DFT results

CO-covered Ir(100), cell cross-section 1.19 nm^2 by rev-vdW-DF2 (remark: a forced packing, past saturation) => mean adsorption energy per adsorbate (negative if bound) (15.1 per nm²) -1.59 eV, mean adsorption energy per adsorbate (negative if bound) (16.8 per nm²) -1.27 eV